First-principles data

Within SG4, Ti_Sc in ScHf2Pt2 in P4/mbm (1/6 substitution) is found to have a substitutional energy of 0.5 eV. Within SCAN+rVV10, Rh_Ru in Mg2RuH4 in Cmcm (1/8 substitution) (remark: doubtful: it includes the strain energy of another functional's geometry) is found to have a substitutional energy of 0.5 eV. In_Al (site 3 of 5) in ZnGa3Al12 in P4/mmm (1/24 substitution) was studied in GGA-PBEsol, where its substitutional energy equals 0.6 eV. Within GGA-PBEsol, Se_Si (site 3 of 5) in 15R-silicon carbide (1/35 substitution) is found to have a substitutional energy of 5.8 eV. Within GGA-PBEsol, Mn substituting for Fe (site 1 of 3) in Ti4Fe3Pd in P4/mmm (1 in 12) is found to have a substitutional energy of -0.1 eV. Within optPBE-vdW, Ga_Ni in Ni3Pb2S2 in R-3m (1/12 substitution) (remark: doubtful) is found to have a substitutional energy of 1.1 eV. Zn substituting for Al in Ba2Al in I4/mmm (1 in 9) was studied in HSE (remark: doubtful), where its substitutional energy equals -0.3 eV. Within DFT-LDA, Re_Ge in A15 V3Ge (1/8 substitution) (remark: doubtful: it includes the strain energy of another functional's geometry) is found to have a substitutional energy of 0.5 eV.